DFT results

[r²SCAN on HSE06 geometries] wurtzite aluminium nitride, N interstitial adjacent to a Ga dopant on an Al site, charge +2, spin 1/2, about C1 symmetry, nucleus: N with 1 N at 1.18 Å and 1 Al at 1.94 Å, part of the defect and with the most spin: ¹⁴N nuclear quadrupole coupling constant = 4.81 MHz, N↑ − N↓ in the atom's Voronoi cell = 0.559 electrons